Calculated properties

Zn₇Se₂Te₅ (R3m) | N12 | atomic volume 26.6 Å³ per atom
CdPb₆Te₇ (I4/mmm) | GFN1-xTB (tight binding) | atomic volume 30.1 Å³ per atom